Simulation summary

Sr4CdSi7 [C2] by r2SCAN => clean-limit λ_L (r2SCAN, SOC-corrected where applicable) 79 nm, clean-limit coherence length (r2SCAN, with any SOC correction) 725 nm, r2SCAN λ⟨ω²⟩ with spin-orbit correction where applied 232 meV², Allen-Dynes logarithmic average frequency ω_ln (r2SCAN, any SOC correction included) 18.3 meV
Zr8N5 [P-4m2] by r2SCAN => clean-limit λ_L (r2SCAN, SOC-corrected where applicable) 74 nm, clean-limit coherence length (r2SCAN, with any SOC correction) 966 nm, r2SCAN λ⟨ω²⟩ with spin-orbit correction where applied 504 meV², Allen-Dynes logarithmic average frequency ω_ln (r2SCAN, any SOC correction included) 24.8 meV
Y4Ni3Zn [Pmm2] by r2SCAN => clean-limit λ_L (r2SCAN, SOC-corrected where applicable) 73 nm, clean-limit coherence length (r2SCAN, with any SOC correction) 845 nm, r2SCAN λ⟨ω²⟩ with spin-orbit correction where applied 90 meV², ω_log 11.4 meV
Y6ScS8 [Fm-3m] by r2SCAN => clean-limit λ_L (r2SCAN, SOC-corrected where applicable) 53 nm, clean-limit coherence length (r2SCAN, with any SOC correction) 4152 nm, r2SCAN λ⟨ω²⟩ with spin-orbit correction where applied 173 meV², Allen-Dynes logarithmic average frequency ω_ln (r2SCAN, any SOC correction included) 18.6 meV